Computed values

Q: What does PBE give for AlB₃N₄ in P6₃mc, hexagonal?
A: The excess enthalpy over a mechanical mixture of P63mc AlN and P63mc BN is 217.9 meV per atom.

Q: What does MACE-MPA-0 (machine-learned potential) give for AlBN₂ in Pmc2₁, orthorhombic?
A: The excess enthalpy over a mechanical mixture of P63mc AlN and P63mc BN is 258.3 meV per atom.

Task: estimate the PBE+D2 result for Al₇BN₈ in P3m1, trigonal (remark: doubtful: it includes the strain energy of another functional's geometry).
Answer: excess enthalpy over a mechanical mixture of P63mc AlN and P63mc BN 111.2 meV per atom